Calculated properties

[HSE] Ni5GaBi (P4/mmm), Sn substituting for Bi, 1 in 4: density of states within about 0.4 eV of the Fermi level = 0.345 states/eV per atom
[WC] ramsdellite-type titanium dioxide, (100) surface, d_slab = 18.8 Å: ionization energy = 7.89 eV; vs experiment: TiO2 (anatase, I41/amd): ionisation energy = 7.3 eV (valence band maximum relative to vacuum)
[PET-OMat-S (machine-learned potential)] FeIr4Rh3 (C2/m): bulk modulus = 192 GPa
[rev-vdW-DF2] ordered Bi2S0.5Te2.5 (Cm): volume = 33.5 Å³/atom
[MACE-MPA-0 (machine-learned potential)] CoIn5Yb (P4/mmm), neutral interstitial Co, 28-atom supercell, elemental reference states: formation energy = 1.12 eV
[r²SCAN] AuBa2Sr6 (Fm-3m), neutral interstitial Ba, 36-atom supercell, elemental reference states: formation energy = 1.71 eV
[WC] CrFe3Ta2 (R-3m): density of states within about 0.4 eV of the Fermi level = 1.230 states/eV per atom, spin polarisation near the Fermi level = -12.94 %, largest spin moment on one atom = 0.726 μB
[GGA-PBEsol] Mg2Pd9Ta (P4/mmm), neutral Pd-site vacancy (site 1 of 4), cell size N_atoms = 24: density of states within about 0.4 eV of the Fermi level = 0.718 states/eV per atom
[GGA-PBEsol] Ba2AuN (R3m), (11-20) surface, 4.0 Å film: electron affinity = 1.77 eV
[HSE] AgBaSbSe3 (P2_1/m) (remark: doubtful): hole mass (harmonic mean over directions) = 0.922 m_e
[HSE] Ni6Zn2C (P4/mmm), neutral O interstitial, 36-atom cell, from the pure elements (remark: doubtful: it includes the strain energy of another functional's geometry): formation energy = 0.46 eV
[r²SCAN] PdTa4V (Amm2): density = 14.60 g/cm³, mean distance to the nearest neighbour = 2.706 Å, lattice constant a = 3.244 Å, lattice constant b = 4.657 Å, lattice constant c = 13.27 Å, mean distance from V to its 8 nearest neighbours = 2.750 Å
[BEEF-vdW] Pt4BiSb3Se4 (Cm): formation energy = -0.36 eV/atom
[TASK] Ir2MnNi6 (P-1), (100) surface, d_slab = 8.6 Å (remark: not the ground state): work function = 4.41 eV
[HSEsol] Cs2AgFeCl6 (Fm-3m), (110) surface, 14.3 Å film (remark: not the ground state): ionization energy = 7.12 eV
[GGA-PBEsol] Ga3NiRu2 (P4/mmm): density of states within about 0.4 eV of the Fermi level = 0.604 states/eV per atom